With rev-vdW-DF2, we obtain for the reaction C2* → 2 C* on Ru(0001) precovered with 11.8 F per nm² (1.02 nm² cell) (remark: this method missed its lab check on clean surfaces' barriers; the layer rearranges into a higher form than its reference, and a lower one may exist; the barrier may be too high, as the path starts above the reactants' lowest state) an activation barrier from the adsorbed reactant of 1.88 eV.